When ZnO (P63mc) with La on 6.25% of the Zn sites (2.6×10²¹ cm⁻³) (periodic array of neutral dopants, at the undoped r2SCAN lattice, no spin-orbit coupling) is calculated with HSE06 on r²SCAN geometries (remark: this method missed its lab check), the optical effective mass of the electrons is 0.532 m_e and the unscreened plasma energy is 2.62 eV. We ran TASK on r²SCAN geometries on R3m InGaZnO4 with 25% of the In atoms replaced by Zr (3.1×10²¹ cm⁻³) (layered Ga/Zn ordering, periodically repeated neutral impurities, r2SCAN lattice of the pure host crystal, spin-orbit coupling not included) (remark: the same calculation in HSE06 missed its lab check) and found that its optical effective mass of the electrons is 0.771 m_e and its unscreened plasma energy is 2.34 eV.